{"compound": "Al2AsP", "space_group": "R3m", "method": "DFT-LDA", "ΔHf [eV per atom]": -0.5}
{"compound": "Ta3NbC2", "space_group": "Pm", "method": "HSE", "remark": "doubtful: it includes the strain energy of another functional's geometry", "ΔHf [eV per atom]": -0.8}
{"compound": "BaCaAu2Ag2 intermetallic", "space_group": "P-3m1", "method": "DFT-LDA", "ΔHf [eV per atom]": -0.5}
{"compound": "Rb3AuI2 (rubidium gold iodide)", "space_group": "I4/mmm", "method": "PET-OMat-S (machine-learned potential)", "ΔHf [eV per atom]": -1.2}
{"compound": "Zr3Nb5Pd2 intermetallic", "space_group": "Amm2", "method": "GGA-PBEsol", "ΔHf [eV per atom]": -0.1}
{"compound": "MgIn3", "space_group": "I4/mmm", "method": "OFR2", "ΔHf [eV per atom]": 0.0}
{"compound": "AgMg2AlS4 (silver magnesium aluminum sulfide)", "space_group": "I-42m", "method": "r²SCAN", "ΔHf [eV per atom]": -1.3}
{"compound": "Nb3WS8 (niobium tungsten sulfide)", "space_group": "C2/m", "method": "r²SCAN", "remark": "doubtful: it includes the strain energy of another functional's geometry", "ΔHf [eV per atom]": -1.0}
{"compound": "TaNbInC (tantalum niobium indium carbide)", "space_group": "P-6m2", "method": "HSE", "ΔHf [eV per atom]": -0.6}
{"compound": "Hf4Mn", "space_group": "I4/m", "method": "r2SCAN+rVV10", "ΔHf [eV per atom]": 0.0}
{"compound": "BaCa3Ag4Sn4 intermetallic", "space_group": "C2", "method": "rev-vdW-DF2", "remark": "doubtful: it includes the strain energy of another functional's geometry", "ΔHf [eV per atom]": -0.5}
{"compound": "CdLaZnIn2", "space_group": "I-4m2", "method": "PBEsol+D3(BJ)", "ΔHf [eV per atom]": -0.3}
{"compound": "BaPb2Te3 (barium lead telluride)", "space_group": "P-3m1", "method": "r²SCAN", "ΔHf [eV per atom]": -1.0}
{"compound": "PbGeSi2O8", "space_group": "Immm", "method": "GGA-PBEsol", "ΔHf [eV per atom]": -1.9}
{"compound": "CrFeCoSi (chromium iron cobalt silicide)", "space_group": "F-43m", "method": "RPA@PBEsol", "remark": "doubtful: it includes the strain energy of another functional's geometry", "ΔHf [eV per atom]": -0.2}
{"compound": "MgLuCu3Ag", "space_group": "R3m", "method": "PET-OMAD-S (machine-learned potential)", "ΔHf [eV per atom]": -0.2}
{"compound": "Zr4LiCu intermetallic", "space_group": "Cmmm", "method": "HSE", "ΔHf [eV per atom]": 0.0}
{"compound": "Ti2ZnNi3Al2 intermetallic", "space_group": "P-4m2", "method": "GGA-PBEsol", "ΔHf [eV per atom]": -0.5}
{"compound": "shandite-type Rh3In2S2", "method": "HSE", "remark": "doubtful: it includes the strain energy of another functional's geometry", "ΔHf [eV per atom]": -0.7}
{"compound": "LuZnGa3", "space_group": "I4mm", "method": "r²SCAN", "ΔHf [eV per atom]": -0.3}
{"compound": "MgY2Ag intermetallic", "space_group": "Fm-3m", "method": "PET-OMAD-S (machine-learned potential)", "ΔHf [eV per atom]": -0.2}
{"compound": "Au3Zn intermetallic", "space_group": "P4/mmm", "method": "r²SCAN", "ΔHf [eV per atom]": -0.1}
{"compound": "Rb3Bi3Te2SSe3", "space_group": "Cm", "method": "optB88-vdW", "ΔHf [eV per atom]": -0.8}
{"compound": "SrIr2P2 (strontium iridium phosphide)", "space_group": "P3221", "method": "r2SCAN+rVV10", "ΔHf [eV per atom]": -1.0}
{"compound": "Ba4ZnCuO6 (barium zinc copper oxide)", "space_group": "C2/m", "method": "r2SCAN+rVV10", "ΔHf [eV per atom]": -2.3}
{"compound": "CuAl3P2Te2", "space_group": "P-4m2", "method": "BLYP", "remark": "doubtful: it includes the strain energy of another functional's geometry", "ΔHf [eV per atom]": -0.6}
{"compound": "TiFeNiAl", "space_group": "F-43m", "method": "OFR2", "ΔHf [eV per atom]": -0.5}
{"compound": "CaMgZn2Ga", "space_group": "I-4m2", "method": "GGA-PBEsol", "ΔHf [eV per atom]": -0.3}
{"compound": "Nb3WC2N2", "space_group": "Pmm2", "method": "HSE", "remark": "doubtful: it includes the strain energy of another functional's geometry", "ΔHf [eV per atom]": -0.6}
{"compound": "TiV2C (titanium vanadium carbide)", "space_group": "Cmcm", "method": "DFT-LDA", "remark": "doubtful: it includes the strain energy of another functional's geometry", "ΔHf [eV per atom]": -0.4}
{"compound": "Na2TaBiO6 (sodium tantalum bismuth oxide)", "space_group": "R3", "method": "RPA@r2SCAN", "ΔHf [eV per atom]": -2.0}
{"compound": "CsRb3Sr2Ca2As4", "space_group": "Fmm2", "method": "GGA-PBEsol", "ΔHf [eV per atom]": -0.8}